Crystal, Space group, Functional, Result
RuLa2Si3, Fmmm, r2SCAN, average interband contribution to Im(ε) in the 800–2500 nm range 29
C16H14O2S, P-1, r2SCAN+rVV10, avg. Bader charge (C) 0.05 e; avg. Bader charge (H) 0.10 e; avg. Bader charge (O) -1.21 e; avg. Bader charge (S) 0.13 e
Sc2RuPt, Fm-3m, r2SCAN, "ε″ (interband, 0.5 eV) 93; ε″ (interband, 0.75 eV) 92; ε″ (interband, 1 eV) 50; ε″ (interband, 1.25 eV) 30; ε″ (interband, 1.5 eV) 19; ε″ (interband, 2 eV) 9.6"
InRbI4, R3c, r2SCAN+rVV10, electric field gradient (EFG) Vzz at rubidium nuclei -2.02 ×10²¹ V/m²; EFG asymmetry (Rb) 0.62; Rb quadrupolar coupling constant CQ (absolute value) 6.53 MHz; highest ν_NQR(Rb) 3.47 MHz; electric field gradient (EFG) Vzz at indium nuclei -2.53 ×10²¹ V/m²; EFG asymmetry (In) 0.92